{"compound": "TlGaAlP3", "space_group": "Imm2", "method": "PBE+D3", "reciprocal of the direction-averaged inverse hole effective mass [m_e]": 0.159}
{"compound": "Sb4S3Se3", "space_group": "Pm", "method": "PBE+D3(BJ)", "reciprocal of the direction-averaged inverse hole effective mass [m_e]": 0.530}
{"compound": "ZrSnGeSi3N8", "space_group": "R3m", "system": "+2.4% uniaxial strain along [0001]", "method": "GLLB-SC", "reciprocal of the direction-averaged inverse hole effective mass [m_e]": 0.449}
{"compound": "Pb2Ge3C5", "space_group": "C2", "system": "on the lattice of Pb2Si3C5", "method": "LAK", "reciprocal of the direction-averaged inverse hole effective mass [m_e]": 0.332}
{"compound": "24R-zinc monosulfide", "system": "(11-20) plane strained biaxially by -1.5%", "experiment": "unstrained ZnS (phase not stated): hole mass = 0.59 m_e", "method": "DFT (PBE)", "reciprocal of the direction-averaged inverse hole effective mass [m_e]": 0.404, "strain-induced change in total energy [meV atom⁻¹]": 3.930, "average in-plane normal stress (+ tensile, − compressive) [GPa]": -1.918}
{"compound": "magnesium metastannate (MgSnO3)", "space_group": "Pnma", "method": "GLLB-SC", "remark": "doubtful", "reciprocal of the direction-averaged inverse hole effective mass [m_e]": 2.133}
{"compound": "orthorhombic molybdic anhydride", "system": "[010], [100] shear strain component = +5.4%", "method": "rev-vdW-DF2", "reciprocal of the direction-averaged inverse hole effective mass [m_e]": 1.662, "strain-induced change in total energy [meV atom⁻¹]": 4.524, "τ_shear [GPa]": 2.086}
{"compound": "1T-SnSSe", "method": "DFT (LDA)", "reciprocal of the direction-averaged inverse hole effective mass [m_e]": 0.588}
{"compound": "Sc2SeTe2", "system": "nanosheet", "method": "DFT (PBE)", "reciprocal of the direction-averaged inverse hole effective mass [m_e]": 0.191}
{"compound": "hafnium titanate (HfTiO4)", "space_group": "P2/c", "system": "[001] axis strained uniaxially by -0.5%", "method": "DFT (PBE)", "remark": "doubtful", "reciprocal of the direction-averaged inverse hole effective mass [m_e]": 1.880}
{"compound": "TaNbO5", "space_group": "P2/m", "method": "optB88-vdW", "remark": "doubtful", "reciprocal of the direction-averaged inverse hole effective mass [m_e]": 4.481}
{"compound": "Zn2CdMg2S5", "space_group": "Imm2", "method": "r²SCAN+D3(BJ)-ATM", "reciprocal of the direction-averaged inverse hole effective mass [m_e]": 0.675}
{"compound": "chalcopyrite silver aluminum ditelluride", "system": "(001) plane strained biaxially by +0.8%", "method": "DFT (r2SCAN)", "reciprocal of the direction-averaged inverse hole effective mass [m_e]": 0.315}
{"compound": "ThO2", "space_group": "Fm-3m", "method": "PBEsol+D3(BJ)-ATM", "reciprocal of the direction-averaged inverse hole effective mass [m_e]": 1.169}
{"compound": "PtZrS4", "space_group": "P2/m", "method": "DFT (r2SCAN)", "reciprocal of the direction-averaged inverse hole effective mass [m_e]": 0.575}
{"compound": "Sn2SSe3", "system": "nanosheet", "method": "DFT (r2SCAN)", "reciprocal of the direction-averaged inverse hole effective mass [m_e]": 0.369}